compound & symmetry & case & method & result & lab value \\
\hline
(001) Nb$_6$PbTe surface & P4/nmm, #129 & - & r2SCAN+rVV10 & surface energy γ 0.26 J/m^2 & - \\
Li4VO4F & Cc & - & DD-r2SCANH & bandgap difference (lowest direct − fundamental, DD-r2SCANH) 0.09 eV & - \\
Cs4ZnGa2SnTe8 & Cc & - & r2SCAN & maximum directional lattice thermal conductivity at 300 K from the Boltzmann transport equation with r2SCAN 0.31 W/(m K) & - \\
kesterite Ag$_2$FeSnS$_4$ & - & - & r2SCAN & formation energy -0.39 eV per atom & Ag2FeSnS4 (phase not stated): formation enthalpy = -345.3 kJ/mol (298 K, EMF) \\
Ca$_2$Ru$_2$O$_7$ & P2$_1$, #4 & - & r2SCAN & magnetization M 0.00 μ_B/atom & - \\
SnW2O8 & C2/c & - & r2SCAN+U with the gap of HSE06, with independent particles & imaginary part of the film's refractive index at 193 nm 1.36; film n at 193 nm 2.51 & - \\
HgZn2BeSe4 & I-42m & (102) surface & r2SCAN+rVV10 & ionization potential (IP) 5.96 eV & - \\
Bi$_2$Te$_3$ & P6$_3$/mmc, #194 & - & vdW-DF-cx & crystal density 7.63 g/cc; formation energy ΔE$_{cp}$ relative to the most competing phases 22 meV/atom & Bi2Te3 (tetradymite, R-3m): density = 7.7 g/cm³ \\
Zn2SiO4 & I-42d & - & HSE06 & magnetization M 0.00 μ_B/atom & - \\
VW$_2$B$_6$ & R$\bar{3}$m, #166 & - & r2SCAN+rVV10 & atomic volume 8.8 Å^3/atom & - \\
ordered HgAs$_{1.5}$P$_{0.5}$ & C2, #5 & - & strained cells' levels (r2SCAN, without spin-orbit coupling) & hole deformation potential 1.2 eV & - \\
Nb5MoB12 & R-3m & - & r2SCAN & crystal density 6.96 g/cc; cohesive energy E$_c$ 6.90 eV per atom; DOS at the Fermi level 0.383 per eV per atom & - \\
VB & I4$_1$/amd, #141 & spin-orbit: if heavy & isotropic Eliashberg theory in r2SCAN & superconducting transition temperature from isotropic Eliashberg theory 0.0 K & - \\
LaMgZnNbN4 & Cc & - & r2SCAN with independent particles and HSE06's gap, at long wavelengths & long-wavelength birefringence in the independent-particle approximation 0.061; independent-particle refractive index in the long-wavelength limit 2.52 & - \\
GdAu$_3$O$_6$ & I4$_1$/a, #88 & - & HSE06 & atomic volume 13.9 Å^3/atom & - \\
NaB3C & Pnma & - & DD-RSH-CAM & calculated smallest vertical gap relative to the band gap E$_g$, both from DD-RSH-CAM 0.25 eV & - \\